Computed values

Nb2CAs MAX phase, neutral missing niobium atom, 32-atom cell, from the pure elements by vdW-DF-C09 (remark: doubtful: it includes the strain energy of another functional's geometry) -> formation enthalpy 3.60 eV
fluorite CaF2, neutral missing fluorine atom, 48-atom cell, F-rich by SevenNet-l3i5 (machine-learned potential) -> formation enthalpy 6.55 eV
orthorhombic WTiIr2O8 [Immm, #71], neutral missing iridium atom, 24-atom cell, from the pure elements by r²SCAN -> formation enthalpy 1.21 eV
rhombohedral CdZrN2 [R-3m, #166], neutral missing cadmium atom, 28-atom cell, from the pure elements by GGA-PBEsol -> formation enthalpy 2.27 eV
wurtzite MgTe [P6_3mc, #186], neutral missing magnesium atom, 36-atom cell, Te-rich by SevenNet-0 (machine-learned potential) -> formation enthalpy 0.44 eV
monoclinic Al3PAs2 [Cc, #9], neutral missing aluminum atom (site 2 of 3), 36-atom cell, from the pure elements by MACE-MPA-0 (machine-learned potential) -> formation enthalpy 3.62 eV
orthorhombic ordered GaSb0.5As0.5 [Pmm2, #25], neutral interstitial gallium, 24-atom cell, from the pure elements by PET-OMat-S (machine-learned potential) -> formation enthalpy 1.51 eV
hexagonal SrHfCu10 [P6/mmm, #191], neutral missing copper atom (site 2 of 3), 36-atom cell, from the pure elements by r²SCAN -> formation enthalpy 1.04 eV
hexagonal TaMoC2 [P-6m2, #187], neutral missing carbon atom, 36-atom cell, from the pure elements by MACE-MPA-0 (machine-learned potential) -> formation enthalpy 1.27 eV
SiGe7 [Cm], neutral Si vacancy, 32-atom cell, Si-rich by GGA-PBE -> formation enthalpy 2.03 eV
triclinic ordered Sb2Se1.5Te1.5 [P1, #1], neutral tellurium on the antimony site (site 2 of 4), 30-atom cell, from the pure elements by optB88-vdW (remark: doubtful: it includes the strain energy of another functional's geometry) -> formation enthalpy 1.06 eV
In5GaSe6, neutral gallium on the selenium site (site 5 of 6) in a sheet, 36-atom cell, from the pure elements by r2SCAN+rVV10 (remark: doubtful: it includes the strain energy of another functional's geometry) -> formation enthalpy 3.33 eV
ZnTlGaO4 [R3m], neutral O vacancy (next to 1 Zn), 28-atom cell, from the pure elements by RPBE -> formation enthalpy 2.09 eV
GeBi2Te4, neutral bismuth on the germanium site in a sheet, under +3% of biaxial strain in its plane, 28-atom cell, from the pure elements by MACE-MPA-0 (machine-learned potential) -> formation enthalpy -0.45 eV
trigonal Cu2ScGaO4 [P-3m1, #164], neutral interstitial gallium, 32-atom cell, from the pure elements by PW91 (remark: doubtful: it includes the strain energy of another functional's geometry) -> formation enthalpy 2.24 eV
trigonal InGa3Se3S [P3m1, #156], neutral missing sulfur atom, under +2% of biaxial strain in the (0001) plane (on the ordered crystal's own axes), 32-atom cell, from the pure elements by r2SCAN+D4 (remark: doubtful: it includes the strain energy of another functional's geometry) -> formation enthalpy 3.79 eV